Calculated properties

Hf2CrAg (space group P4/mmm)
functional: vdW-DF3-opt2
calculated electronic band gap: 0.00 eV

C10H14O4Pt (space group P-1, #2)
functional: r2SCAN+rVV10+SOC
conduction-band effective mass: 2.49 m₀

SnGe3 (space group I-42d, #122)
functional: TM
remark: doubtful: it includes the strain energy of another functional's geometry
E_form: 0.03 eV/atom

Fe5Ga4Si (space group P4/mmm, #123), on the lattice of Fe5Al4Si
functional: BEEF-vdW
net spin moment: 0.21 μB per atom